Formula, Symmetry, System, Method, Remark, Result
Sb2SiS5, C2/c, -, r2SCAN+rVV10, -, cell volume per atom 26.0 Å^3/atom
Sr-åkermanite (Sr2MgSi2O7), -, -, r2SCAN meta-GGA, -, crystallographic density D_x 3.68 g cm⁻³; energy relative to competing phases -18 meV per atom; cohesion energy 6.12 eV atom⁻¹
AuInHfO5, P212121, -, r2SCAN meta-GGA, -, ΔE_f -2.02 eV atom⁻¹
Rb4KBaMg8Ga8(NO)F48·2H2O, P1, -, r2SCAN meta-GGA, -, calculated band gap 1.48 eV
PtSnO, P-1, -, r2SCAN+rVV10, -, crystallographic density D_x 11.93 g cm⁻³; energy relative to competing phases 85 meV per atom; cohesion energy 5.28 eV atom⁻¹; total DOS at the Fermi energy 0.22 per eV per atom
SrGa2Sn3, Cmcm, -, r2SCAN meta-GGA, -, calculated band gap 0.00 eV
AgGa2ZrO6, Pc, -, r2SCAN meta-GGA, -, crystallographic density D_x 6.35 g cm⁻³; energy relative to competing phases 107 meV per atom; cohesion energy 5.24 eV atom⁻¹; total DOS at the Fermi energy 0.12 per eV per atom
Mg4BeSi5F30, P1, -, G0W0 with the Bethe-Salpeter equation (from r2SCAN), -, calculated E_g^opt (G0W0+BSE) 12.00 eV; calculated excitonic binding energy entering the optical bandgap 1.57 eV
MoAl5, P6322, (11-21) surface, r2SCAN meta-GGA, -, specific surface energy 1.69 J/m^2
(001)-oriented HgMn3Te4 surface, P-4m2, -, r2SCAN+rVV10, -, ionization energy 5.65 eV
Sc2VTe5, C2/m, -, r2SCAN+rVV10, the magnetic order is undecided, largest atom-resolved magnetic moment 2.02 μ_B; magnetisation μ_0M 0.08 T; magnitude of the spin polarisation P at the Fermi energy 28 %; energy change from FM to the most stable non-FM ordering 1 meV per magnetic atom
YAlAs2, Pnma, -, r2SCAN+rVV10, -, ΔE_f -0.96 eV atom⁻¹
ScCr3As3, P4/nmm, -, r2SCAN+rVV10, the magnetic order is undecided, largest atom-resolved magnetic moment 3.33 μ_B; magnetisation μ_0M 0.00 T; magnitude of the spin polarisation P at the Fermi energy 0.00 %; energy change from FM to the most stable non-FM ordering -123 meV per magnetic atom
Gd2UO6, Immm, -, r2SCAN meta-GGA, -, B_0 191 GPa
Ga2O, Pca21, -, r2SCAN meta-GGA, -, cell volume per atom 15.6 Å^3/atom
CsAgFeCrV2O9, P21/m, -, r2SCAN meta-GGA, -, cell volume per atom 15.6 Å^3/atom
(201)-oriented ZrTi3CrMn3Fe4 surface, Cm, -, r2SCAN meta-GGA, -, specific surface energy 2.42 J/m^2
BeB4O6(OH)2, P21, -, r2SCAN meta-GGA, -, B_0 130 GPa
Ho2Cr2O7, I41/a, -, r2SCAN+U, 4f moments left out, largest atom-resolved magnetic moment 1.76 μ_B; magnetisation μ_0M 0.38 T; energy change from FM to the most stable non-FM ordering 17 meV per magnetic atom
Cs2NaOsO6, Fmm2, -, HSE06 hybrid DFT, -, calculated band gap 2.50 eV
Li3AlF6, Pm-3n, -, r2SCAN0, -, cell volume per atom 10.7 Å^3/atom
Zr4PtSi4, P21/c, -, r2SCAN meta-GGA, -, G-modulus 69 GPa; Young's modulus 179 GPa
TiTa7Fe4Ir6Sn8, P-4m2, -, GGA-PBEsol, -, G-modulus 84 GPa; Young's modulus 220 GPa
Na6Ag6ClF23, Cm, -, HSE06 hybrid DFT, -, calculated fundamental gap including spin–orbit effects 2.38 eV
SrMn7O8, P3m1, -, r2SCAN+U, the magnetic order is undecided, net spin moment 0.31 Bohr magnetons per atom
Cs2Te, Fm-3m, -, AFQMC on the volume (with the RPA's size correction and r2SCAN+rVV10's curve), -, AFQMC equilibrium volume 57.80 Å^3/atom; B_0 (AFQMC) 12 GPa
Li4Ni3Pd3Nb2O16, C2/m, -, r2SCAN+U, -, crystallographic density D_x 5.45 g cm⁻³; energy relative to competing phases 35 meV per atom
Na9Li4Fe3Zr3Ti5O27, P1, -, r2SCAN meta-GGA, -, B_0 92 GPa
IrAg, P2/m, -, r2SCAN meta-GGA, -, crystallographic density D_x 15.93 g cm⁻³; energy relative to competing phases 36 meV per atom; cohesion energy 4.96 eV atom⁻¹; total DOS at the Fermi energy 0.59 per eV per atom
FeCo2Rh3, Cmmm, -, r2SCAN meta-GGA, -, ΔE_f -0.08 eV atom⁻¹
(131)-oriented K2Na2VMo3O12 surface, Fmmm, -, r2SCAN meta-GGA, -, specific surface energy 0.65 J/m^2
Li6Ba6In6NHOF36, P1, start: r²SCAN, GW (G0W0@r2SCAN), -, calculated band gap 5.95 eV